With r2SCAN molecular dynamics, we obtain for the recoil ejection of Hf from the surface of fluorinated m-HfO2(001) (7.6 bridging F nm⁻²) (kick 50° from the outward normal at a random open azimuth to the Hf atom, which has 4 Hf-O and 2 Hf-F bonds to the surface and lies 1.13 Å below the highest atom, 1.06 nm² cell at 0 K, one trajectory after a recoil of 36.23 eV, the departing fragment being the kicked atoms with any ligands that hung on them, less any that have broken away) (remark: may be off, as the trajectory didn't conserve energy well) a spin moment integrated in the departing fragment's atomic spheres at 117.59 fs of 0.00 Bohr magnetons, a spin moment integrated in the departing fragment's atomic spheres at 152.63 fs of 0.00 Bohr magnetons and a spin moment integrated in the departing fragment's atomic spheres at 193.41 fs of 0.00 Bohr magnetons.